Simulation summary

As1 B3 In3 P5 (P3m1, No. 156), Cd on the In site (CdIn) (site 2 of 3), 1/9 substitution; hybrid DFT (HSE06) (remark: doubtful: it includes the strain energy of another functional's geometry); energy of substitution 0.3 eV
Hg1 Pb7 Te8 (Pmmm, No. 47), neutral Pb vacancy (VPb) (site 2 of 4), vs. pure elements, 32 atoms/cell; PET-OMAD-S (machine-learned potential); E_f 1.7 eV
K4CdCl6 (R-3c), Hg substituting for Cd, 1 in 4; vdW-DF2 (remark: doubtful: it includes the strain energy of another functional's geometry); energy of substitution 1.5 eV
Ca3 I16 Mn6 S2 (Cm, No. 8), middle dopant pair; BEEF-vdW (remark: doubtful: it includes the strain energy of another functional's geometry); pair interaction energy (negative = attractive) 0.004 eV
Ge2 Mn1 Ni4 Si4 (C2, No. 5); MACE-MPA-0 (machine-learned potential); mean atomic volume 14 Å3/atom
Ti3MoSi4 (Cmc21), (110) surface, 11.7 Å film; hybrid DFT (HSE06) (remark: doubtful: it includes the strain energy of another functional's geometry); surface formation energy 2.2 J/m2
RuTlF6 (R-3); PBEsol+U; largest local magnetic moment (spin contribution) 2.050 μ_B
Al2 Mn1 (Fddd, No. 70), Si on the Al site (SiAl), 25% Si-doped; AM05+SOC (remark: doubtful: the cells may differ in a second way, such as a distortion that only some of them made, so their differences needn't come from the stated change); N(E) within ~0.4 eV of E_F 0.607 states/eV per atom; total magnetic moment per cell 2.538 μ_B; largest local magnetic moment (spin contribution) 1.506 μ_B; largest single-atom μ_orb (magnitude) 0.021 μ_B
Au2 Ni6 Pb5 Sn7 (Pm, No. 6); DFT (r2SCAN); ρ 10.33 g cm⁻³; average nearest-neighbour interatomic distance 2.677 Å; a-axis lattice constant 7.572 Å; b-axis lattice constant 4.344 Å; cell parameter along the c axis 13.01 Å; conventional unit cell angle β 101.0 °
Nb1 Ni1 (P4/mmm, No. 123), (110) facet, film thickness 9.6 Å; DFT-LDA; N(E) within ~0.2 eV of E_F 1.081 states/eV per atom
Al7 Zn2 (P-31m, No. 162), (10-10) facet, film thickness 12.7 Å; HISS; N(E) within ~0.2 eV of E_F 0.341 states/eV per atom
NiCu (C2/m); WC; magnetization M 0.1 μB/atom